First-principles data

Y2VO5 (C2/c), yttrium vacancy migration, ion charge: 3, path: the easiest that leads in all three directions by r²SCAN+U on a learned potential's paths -> migration barrier in all three directions 2.49 eV
CaIrO3 (calcium iridate) (Cmcm), oxygen vacancy migration, path: the easiest that leads in all three directions by r²SCAN on a learned potential's paths -> migration barrier in all three directions 2.61 eV
famatinite Cu3SbS4 (I-42m), interstitial copper (Cu_i) diffusion, path: the easiest that leads in all three directions by r²SCAN on a learned potential's paths -> migration barrier in all three directions 0.24 eV
SrAu3Ge (P4/nmm), strontium vacancy migration, path: the easiest that leads in all three directions by r²SCAN on a learned potential's paths -> migration barrier in all three directions 1.94 eV
Ca6AuIn2 (P4_2/mnm), calcium vacancy migration, path: the easiest that leads in all three directions by r²SCAN on a learned potential's paths -> migration barrier in all three directions 0.97 eV
Zr2TaS6 (C2/m), S migration by the interstitial mechanism, path: the easiest that leads in all three directions by r²SCAN+rVV10 on a learned potential's paths -> migration barrier in all three directions 2.20 eV
La5Bi3 (P6_3/mcm), lanthanum vacancy migration, path: the easiest that leads in all three directions by r²SCAN+rVV10 on a learned potential's paths -> migration barrier in all three directions 2.06 eV
ordered Ba0.75Sr0.25TiO3 (I4mm), oxygen vacancy migration, ion charge: -2, path: the easiest that leads in all three directions by r²SCAN on a learned potential's paths -> migration barrier in all three directions 0.81 eV